Cu(111) surface under thermal ALD of Cu with [CuCl]3, NH3 and H2 supplied in turn, doses: 10 Pa for 2 s then 100 Pa for 10 s then 100 Pa for 10 s, with 5 s purges by a mean-field microkinetic model on RPBE//rev-vdW-DF2 (worse than guessing on published processes) (remark: this model missed its lab check; growth may be false or begin too cold, as the functionals may put it too far downhill; no growth of Cu; that may be false, as this functional puts deposition too far uphill) => net Cu growth per cycle (100 °C) 0.00 atoms/nm², net Cu growth per cycle (200 °C) 0.12 atoms/nm², net Cu growth per cycle (400 °C) 0.00 atoms/nm²